Simulation summary

ωB97M-V/C-PCM//B3LYP-D4 run on the aqueous cleavage of the Si-N bond of Si(OH)3-NHSi(NH2)3 (a cluster model of silicon nitride) by OH⁻, 3 further explicit waters, etchant at 1 mol/L, associative path (remark: this method missed its lab check; the change with temperature is unreliable; ωB97M-V's Si-N barriers are far below those from measured etch rates) finished: log10(k_Eyring/s⁻¹) per bond at 80 °C with 1 mol/L etchant = 2.8
ωB97M-V/C-PCM//B3LYP-D4 run on H3O⁺-assisted cleavage of the Ta–N bond in TaO(OH)2-NHTaO(OH)2 (a model cluster for the oxidized tantalum nitride surface) by HF in water, 3 more waters included explicitly, 1 mol dm⁻³ etchant with its components already associated, metal first takes up the new ligand (remark: this method missed its lab check; the metal has fewer neighbors than in many solids, so may react far more easily than its film; the metal may hold too few waters; ωB97M-V's barriers on metals are below measured ones; forms with a further bridge, which can be much lower, were left out) finished: log10 of the pseudo-first-order Eyring rate constant per bond in s⁻¹ at 25 °C and 1 mol/L preassociated etchant = 1.3
r²SCAN-D4/SMD//B3LYP-D4 run on aqueous cleavage of the Si-O bond of Si(OH)-O at a bridgehead of the cage Si(OSiH2O)3SiH (a cluster model of SiO2) by water (helped by H3PO4), extra explicit waters: 3, etchant: 1 M, mechanism: associative (remark: this method missed its lab check; the change with temperature is unreliable) finished: log10(k_Eyring/s⁻¹) per bond at 80 °C with 1 mol/L etchant = -0.3, log10(k_Eyring/s⁻¹) per bond at 160 °C with 1 mol/L etchant = -0.2
PBE0-D3(BJ)/SMD//B3LYP-D4 run on aqueous cleavage of the Ge-O bond of Ge(GeH3)(OH)2-OGeH3 (a cluster model of germanium's native oxide) by acid hydrolysis with H3O⁺, extra explicit waters: 3, etchant: 1 M, mechanism: associative (remark: this method missed its lab check; the change with temperature is unreliable; probably too high, as the hydronium must stay beside the bond) finished: log10(k_Eyring/s⁻¹) per bond at 80 °C with 1 mol/L etchant = 4.7, log10(k_Eyring/s⁻¹) per bond at 160 °C with 1 mol/L etchant = 4.3
LC-ωPBE-D3(BJ)/SMD//B3LYP-D4 run on Si-N bond breaking by acid hydrolysis (H3O⁺ in water, Si3N4 cluster model SiF3-NHSiH3), extra explicit waters: 2, etchant: 1 M, mechanism: associative (remark: this method missed its lab check; the change with temperature is unreliable; ωB97M-V's Si-N barriers are far below those from measured etch rates) finished: log10(k_Eyring/s⁻¹) per bond at 80 °C with 1 mol/L etchant = 3.2, log10(k_Eyring/s⁻¹) per bond at 160 °C with 1 mol/L etchant = 3.6
r²SCAN-D4/SMD//B3LYP-D4 run on nucleophilic cleavage by F⁻ of the Si–N bond in the SiF3-NHSi(NH2)3 cluster model of Si3N4 in aqueous media, extra explicit waters: 3, etchant: 1 M, mechanism: associative (remark: this method missed its lab check; the change with temperature is unreliable; ωB97M-V's Si-N barriers are far below those from measured etch rates) finished: log10(k_Eyring/s⁻¹) per bond at 80 °C with 1 mol/L etchant = 5.9
PBE0-D3(BJ)/SMD//B3LYP-D4 run on the aqueous cleavage of the Si-N bond of SiF3-NHSi(NH2)3 (a cluster model of silicon nitride) by HF2⁻, 3 further explicit waters, etchant at 1 mol/L, associative path (remark: this method missed its lab check; the change with temperature is unreliable; another path, with a much lower barrier, may be taken instead; ωB97M-V's Si-N barriers are far below those from measured etch rates) finished: log10(k_Eyring/s⁻¹) per bond at 80 °C with 1 mol/L etchant = 5.9
r²SCAN-D4/SMD//B3LYP-D4 run on OH⁻-mediated Si–N bond breaking in the Si(OH)3-NHSiH3 cluster model of silicon nitride in water, extra explicit waters: 4, etchant: 1 M, mechanism: associative (remark: this method missed its lab check; the change with temperature is unreliable; ωB97M-V's Si-N barriers are far below those from measured etch rates) finished: log10(k_Eyring/s⁻¹) per bond at 80 °C with 1 mol/L etchant = 3.9
LC-ωPBE-D3(BJ)/SMD//B3LYP-D4 run on the aqueous cleavage of the W-O bond of WO2(OH)-OWO2OH (a cluster model of WO3) by water, 4 further explicit waters, in pure water, hydrolysis (remark: this method missed its lab check; the change with temperature is unreliable; the metal has fewer neighbors than in many solids, so may react far more easily than its film; the metal may hold too few waters; ωB97M-V's barriers on metals are below measured ones; forms with a further bridge, which can be much lower, were left out) finished: base-10 logarithm of the per-bond Eyring rate (s⁻¹) in neat water at 80 °C = 6.4, base-10 logarithm of the per-bond Eyring rate (s⁻¹) in neat water at 160 °C = 7.6
r²SCAN-D4/SMD//B3LYP-D4 run on the aqueous cleavage of the W-O bond of WO2(OH)-OWO2OH (a cluster model of WO3) by acid hydrolysis with H3O⁺, 3 further explicit waters, etchant at 1 mol/L, hydrolysis (remark: this method missed its lab check; the change with temperature is unreliable; the metal has fewer neighbors than in many solids, so may react far more easily than its film; the metal may hold too few waters; ωB97M-V's barriers on metals are below measured ones; forms with a further bridge, which can be much lower, were left out) finished: log10(k_Eyring/s⁻¹) per bond at 80 °C with 1 mol/L etchant = 6.0, log10(k_Eyring/s⁻¹) per bond at 160 °C with 1 mol/L etchant = 6.2
ωB97M-V/C-PCM//B3LYP-D4 run on aqueous cleavage of the Si-O bond of Si(OH)2-O in the ring Si(OH)2O(SiH2O) (a cluster model of strained SiO2) by two HF, extra explicit H2O: 3, etchant: 1 mol/L, preassociated, mechanism: associative (remark: this method missed its lab check; the change with temperature is unreliable) finished: log10 of the pseudo-first-order Eyring rate constant per bond in s⁻¹ at 80 °C and 1 mol/L preassociated etchant = 5.3
ωB97M-V/C-PCM//B3LYP-D4 run on Si–Ge bond oxidation in Si(GeH3)(OH)2-GeH3 (SiGe model cluster) by aqueous HO2⁻, stepwise oxidative pathway, 1 M etchant, 4 added explicit waters (remark: this method missed its lab check; the change with temperature is unreliable; ωB97M-V's barriers for Ge and SiGe are far above those from measured etch rates) finished: log10(k_Eyring/s⁻¹) per bond at 80 °C with 1 mol/L etchant = 7.4
PBE0-D3(BJ)/SMD//B3LYP-D4 run on the aqueous cleavage of the Si-O bond of SiF3-OHf(OH)3 (a cluster model of a silicate of Hf) by water (helped by H3PO4), 3 further explicit waters, etchant at 1 mol/L, associative path (remark: this method missed its lab check; the change with temperature is unreliable; the metal has fewer neighbors than in many solids, so may react far more easily than its film; the metal may hold too few waters; forms with a further bridge, which can be much lower, were left out) finished: log10(k_Eyring/s⁻¹) per bond at 80 °C with 1 mol/L etchant = 4.4, log10(k_Eyring/s⁻¹) per bond at 160 °C with 1 mol/L etchant = 5.8
PBE0-D3(BJ)/SMD//B3LYP-D4 run on aqueous reaction Ga(OH)2(H2O)-OSi(OH)3 + F⁻ (Ga–O cleavage, Ga silicate cluster model), 3 additional explicit waters, etchant concentration 1 mol/L, via initial coordination of the entering group to the metal (remark: this method missed its lab check; the metal has fewer neighbors than in many solids, so may react far more easily than its film; the metal may hold too few waters; ωB97M-V's barriers on metals are below measured ones; forms with a further bridge, which can be much lower, were left out) finished: log10(k_Eyring/s⁻¹) per bond at 25 °C with 1 mol/L etchant = 3.8
PBE0-D3(BJ)/SMD//B3LYP-D4 run on In–O bond cleavage in In(OH)2(H2O)-OIn(OH)2(H2O) (a cluster model of In2O3) by aqueous NH2OH attacking through its O atom, 3 additional explicit waters, etchant concentration 1 mol/L, via initial coordination of the entering group to the metal (remark: this method missed its lab check; the change with temperature is unreliable; the metal has fewer neighbors than in many solids, so may react far more easily than its film; the metal may hold too few waters; ωB97M-V's barriers on metals are below measured ones; forms with a further bridge, which can be much lower, were left out) finished: log10(k_Eyring/s⁻¹) per bond at 80 °C with 1 mol/L etchant = 5.3
LC-ωPBE-D3(BJ)/SMD//B3LYP-D4 run on the aqueous cleavage of the Si-O bond of SiF3-OSiH3 (a cluster model of SiO2) by F⁻, 3 further explicit waters, etchant at 1 mol/L, associative path (remark: this method missed its lab check; the change with temperature is unreliable) finished: log10(k_Eyring/s⁻¹) per bond at 80 °C with 1 mol/L etchant = 6.8
ωB97M-V/C-PCM//B3LYP-D4 run on the aqueous cleavage of the Ga-N bond of Ga(NH2)2(NH3)-NHGa(NH2)2(NH3) (a cluster model of GaN) by F⁻, 3 further explicit waters, etchant at 1 mol/L, a path on which the metal first binds the new group (remark: this method missed its lab check; the change with temperature is unreliable; the metal has fewer neighbors than in many solids, so may react far more easily than its film; the metal may hold too few waters; ωB97M-V's barriers on metals are below measured ones; forms with a further bridge, which can be much lower, were left out) finished: log10(k_Eyring/s⁻¹) per bond at 80 °C with 1 mol/L etchant = 5.0
r²SCAN-D4/SMD//B3LYP-D4 run on the aqueous cleavage of the Si-O bond of SiH2(SiH3)-OH (a cluster model of silicon) by F⁻, 3 further explicit waters, etchant at 1 mol/L, associative path (remark: this method missed its lab check; the change with temperature is unreliable; rough, as its top isn't a saddle) finished: log10(k_Eyring/s⁻¹) per bond at 80 °C with 1 mol/L etchant = -0.6
PBE0-D3(BJ)/SMD//B3LYP-D4 run on cleavage of the Cd–Te bond by H3PO4 in water for the Cd(OH)(H2O)2-TeH cluster model of CdTe, 3 additional explicit waters, etchant concentration 1 mol/L, via initial coordination of the entering group to the metal (remark: this method missed its lab check; the change with temperature is unreliable; the metal has fewer neighbors than in many solids, so may react far more easily than its film; the metal may hold too few waters; ωB97M-V's barriers on metals are below measured ones) finished: log10(k_Eyring/s⁻¹) per bond at 80 °C with 1 mol/L etchant = 2.8, log10(k_Eyring/s⁻¹) per bond at 160 °C with 1 mol/L etchant = 5.1
DLPNO-CCSD(T)/CBS//B3LYP-D4 plus ωB97M-V/SMD solvation run on water-mediated scission of the Si–O bond in the silicon model cluster SiH2(SiH3)–OH in the aqueous phase, associative route in pure H₂O, 3 explicit waters in addition to the reactants (remark: this method missed its lab check; the change with temperature is unreliable) finished: base-10 logarithm of the per-bond Eyring rate (s⁻¹) in neat water at 80 °C = -5.0, base-10 logarithm of the per-bond Eyring rate (s⁻¹) in neat water at 160 °C = -3.3
r²SCAN-D4/SMD//B3LYP-D4 run on aqueous cleavage of the Ge-Ge bond of GeH2(OH)-GeH3 (a cluster model of germanium) by acid hydrolysis with H3O⁺, direct reaction in 1 M etchant without forming an adduct, 3 extra explicit solvent waters (remark: this method missed its lab check; the change with temperature is unreliable; probably too high, as the hydronium must stay beside the bond; ωB97M-V's barriers for Ge and SiGe are far above those from measured etch rates) finished: log10(k_Eyring/s⁻¹) per bond at 80 °C with 1 mol/L etchant = -14.3, log10(k_Eyring/s⁻¹) per bond at 160 °C with 1 mol/L etchant = -11.0
ωB97M-V/SMD//B3LYP-D4 run on reaction in which H2O2 in water oxidizes the germanium–silicon bond of the SiGe model cluster GeH(OH)2-SiH3, stepwise oxidative pathway, 1 M etchant, 3 added explicit waters (remark: this method missed its lab check; ωB97M-V's barriers for Ge and SiGe are far above those from measured etch rates) finished: log10(k_Eyring/s⁻¹) per bond at 25 °C with 1 mol/L etchant = -1.3, log_10 of the per-bond second-order Eyring rate constant (M⁻¹ s⁻¹) at 25 °C in the dilute limit = -1.3
r²SCAN-D4/SMD//B3LYP-D4 run on aqueous Ge–Ge bond scission in the Ge model cluster Ge(GeH3)(OH)2–GeH3 by HF, etchant 1 mol dm⁻³, 1 additional explicit solvent water, direct route with no adduct (remark: this method missed its lab check; the change with temperature is unreliable; ωB97M-V's barriers for Ge and SiGe are far above those from measured etch rates) finished: log10(k_Eyring/s⁻¹) per bond at 80 °C with 1 mol/L etchant = -13.1
LC-ωPBE-D3(BJ)/SMD//B3LYP-D4 run on the aqueous cleavage of the Sc-O bond of Sc(OH)F(H2O)-OSc(OH)2(H2O) (a cluster model of Sc2O3) by F⁻, 3 further explicit waters, etchant at 1 mol/L, a path on which the metal first binds the new group (remark: this method missed its lab check; the change with temperature is unreliable; the metal has fewer neighbors than in many solids, so may react far more easily than its film; the metal may hold too few waters; ωB97M-V's barriers on metals are below measured ones; forms with a further bridge, which can be much lower, were left out) finished: log10(k_Eyring/s⁻¹) per bond at 80 °C with 1 mol/L etchant = 6.8
ωB97M-V/C-PCM//B3LYP-D4 run on Ti-O bond-breaking step in the wet etch of Ti(OH)3-OSi(OH)3 (cluster model of Ti silicate) by aqueous H2O2 (O-O bond retained), 3 additional explicit waters, etchant concentration 1 mol/L, via initial coordination of the entering group to the metal (remark: this method missed its lab check; the metal has fewer neighbors than in many solids, so may react far more easily than its film; the metal may hold too few waters; ωB97M-V's barriers on metals are below measured ones; forms with a further bridge, which can be much lower, were left out) finished: log10(k_Eyring/s⁻¹) per bond at 25 °C with 1 mol/L etchant = 4.2
r²SCAN-D4/SMD//B3LYP-D4 run on aqueous acid attack by H3O⁺ on cluster-modeled SiGe (SiH(GeH3)2-GeH3) with hydrolytic Si-Ge bond rupture, direct reaction in 1 M etchant without forming an adduct, 3 extra explicit solvent waters (remark: this method missed its lab check; the change with temperature is unreliable; probably too high, as the hydronium must stay beside the bond; ωB97M-V's barriers for Ge and SiGe are far above those from measured etch rates) finished: log10(k_Eyring/s⁻¹) per bond at 80 °C with 1 mol/L etchant = -13.3, log10(k_Eyring/s⁻¹) per bond at 160 °C with 1 mol/L etchant = -10.4
PBE0-D3(BJ)/SMD//B3LYP-D4 run on the aqueous cleavage of the Si-H bond of Si(GeH3)3-H (a cluster model of SiGe) by HF with H3O⁺, 3 further explicit waters, etchant at 1 mol/L, its parts already together, direct path with no adduct (remark: this method missed its lab check; the change with temperature is unreliable) finished: log10 of the pseudo-first-order Eyring rate constant per bond in s⁻¹ at 80 °C and 1 mol/L preassociated etchant = -4.7
ωB97M-V/C-PCM//B3LYP-D4 run on Si–Si oxidation by HO2⁻(aq) in silicon modeled as the SiF3-SiH2SiH3 cluster, stepwise oxidative pathway, 1 M etchant, 3 added explicit waters (remark: this method missed its lab check; the change with temperature is unreliable; another path, with a much lower barrier, may be taken instead) finished: log10(k_Eyring/s⁻¹) per bond at 80 °C with 1 mol/L etchant = 2.4
ωB97M-V/C-PCM//B3LYP-D4 run on aqueous cleavage of the Zn-O bond of Zn(OH)(H2O)2-OZn(OH)(H2O)2 (a cluster model of an oxide of In, Ga, Zn or Sn, such as IGZO or ITO) by acetic acid, 3 additional explicit waters, etchant concentration 1 mol/L, via initial coordination of the entering group to the metal (remark: this method missed its lab check; the metal has fewer neighbors than in many solids, so may react far more easily than its film; the metal may hold too few waters; ωB97M-V's barriers on metals are below measured ones; forms with a further bridge, which can be much lower, were left out) finished: log10(k_Eyring/s⁻¹) per bond at 25 °C with 1 mol/L etchant = 7.7
ωB97M-V/C-PCM//B3LYP-D4 run on cleavage by OH⁻ of the Si–N bond of Si(SiH3)3–NHSiH3, a silicon-rich silicon nitride cluster, in aqueous medium, extra explicit waters: 3, etchant: 1 M, mechanism: associative (remark: this method missed its lab check; the change with temperature is unreliable; ωB97M-V's Si-N barriers are far below those from measured etch rates) finished: log10(k_Eyring/s⁻¹) per bond at 80 °C with 1 mol/L etchant = 2.2
PBE0-D3(BJ)/SMD//B3LYP-D4 run on the aqueous cleavage of the Si-N bond of SiF3-NHSi(OH)3 (a cluster model of silicon nitride) by H3PO4, 3 further explicit waters, etchant at 1 mol/L, associative path (remark: this method missed its lab check; the change with temperature is unreliable; another path, with a much lower barrier, may be taken instead; ωB97M-V's Si-N barriers are far below those from measured etch rates) finished: log10(k_Eyring/s⁻¹) per bond at 80 °C with 1 mol/L etchant = 7.5, log10(k_Eyring/s⁻¹) per bond at 160 °C with 1 mol/L etchant = 6.3
PBE0-D3(BJ)/SMD//B3LYP-D4 run on NH3-assisted hydrolysis of the Ge-H bond in GeH2(GeH3)-H, a Ge cluster model, in water, direct reaction in 1 M etchant without forming an adduct, 3 extra explicit solvent waters (remark: this method missed its lab check; the change with temperature is unreliable; ωB97M-V's barriers for Ge and SiGe are far above those from measured etch rates) finished: log10(k_Eyring/s⁻¹) per bond at 80 °C with 1 mol/L etchant = -9.0